First-principles data

Formula & Space group & Theory & Volume [Å³ per atom] \\
\hline
K2Li6ThTe6 & R-3 & r2SCAN+rVV10 & 29 \\
NiAg27Al4 & Pm-3m & DFT (r2SCAN) & 17 \\